O-terminated TiN(111) (1 ML of O on the sites of the next N layer, with H on one third of the O atoms), Ga atom (bonded to 3 C, and to O of the surface) of intact adsorbed GaEt3, coverage 1.08 per nm²
functional: r²SCAN+rVV10
remark: an idealized termination
shortest Ga–C bond length: 2.00 angstrom
maximum bond distance r_max(Ga–C): 2.01 angstrom
Ga(adsorbate)-O(surface) bond distance: 2.15 angstrom
z coordinate relative to the highest non-hydrogen atom of the slab without adsorbate: 2.1 angstrom

α-cristobalite SiO2(101) with 4.9 single silanols per nm², Ga atom (in C2H6Ga; bonded to 2 C, and to 2 O of the surface) of the adsorbed product of the step O-H* + GaMe3 → O-GaMe2* + CH4, coverage 0.61 per nm²
functional: r²SCAN+rVV10
remark: the product may have lower forms
shortest Ga–C bond length: 1.94 angstrom
maximum bond distance r_max(Ga–C): 1.95 angstrom
minimum adsorbate–substrate bond length d(Ga–O): 1.87 angstrom
maximum Ga–O bond distance to the substrate: 2.23 angstrom
z coordinate relative to the highest non-hydrogen atom of the slab without adsorbate: 1.0 angstrom

hydroxylated wurtzite ZnO(0001), with 5.6 bridging OH per nm², Ga atom (in C2H6Ga; bonded to 2 C, and to 2 O of the surface) of reacted GaMe3 (split into C2H6Ga (on O) and CH3 (on Zn)), coverage 0.92 per nm²
functional: r²SCAN+rVV10
remark: the slab has an unscreened polarization field; other products may be lower
shortest Ga–C bond length: 1.96 angstrom
maximum bond distance r_max(Ga–C): 1.98 angstrom
minimum adsorbate–substrate bond length d(Ga–O): 1.91 angstrom
maximum Ga–O bond distance to the substrate: 1.96 angstrom
z coordinate relative to the highest non-hydrogen atom of the slab without adsorbate: 1.7 angstrom

non-crystalline Al2O3 carrying 7.2 OH per nm² of surface, Ga atom (bonded to 3 C, and to O of the surface) of intact adsorbed GaEt3, coverage 0.90 per nm²
functional: r²SCAN+rVV10
remark: one small patch, and a learned potential made the glass; the surface is metastable, as it has a lower form
shortest Ga–C bond length: 1.98 angstrom
maximum bond distance r_max(Ga–C): 2.02 angstrom
Ga(adsorbate)-O(surface) bond distance: 2.07 angstrom
z coordinate relative to the highest non-hydrogen atom of the slab without adsorbate: 0.8 angstrom

bare Pnma-NiSi(010) (shortest cell edge along b), Ga atom (bonded to 3 C, and to 2 Ni of the surface) of intact adsorbed GaMe3, coverage 0.89 per nm²
functional: r²SCAN+rVV10
remark: the thin slab distorts; the surface is metastable, as it has a lower form; at best metastable, as a reacted form is lower
shortest Ga–C bond length: 1.98 angstrom
maximum bond distance r_max(Ga–C): 2.22 angstrom
minimum adsorbate–substrate bond length d(Ga–Ni): 2.50 angstrom
maximum Ga–Ni bond distance to the substrate: 2.53 angstrom
z coordinate relative to the highest non-hydrogen atom of the slab without adsorbate: 2.1 angstrom

bare (111)-oriented copper surface, Ga atom (bonded to 3 C, and to 3 Cu of the surface) of intact adsorbed GaEt3, coverage 1.14 per nm²
functional: r²SCAN+rVV10
shortest Ga–C bond length: 2.02 angstrom
maximum bond distance r_max(Ga–C): 2.03 angstrom
minimum adsorbate–substrate bond length d(Ga–Cu): 2.66 angstrom
maximum Ga–Cu bond distance to the substrate: 2.69 angstrom
z coordinate relative to the highest non-hydrogen atom of the slab without adsorbate: 2.3 angstrom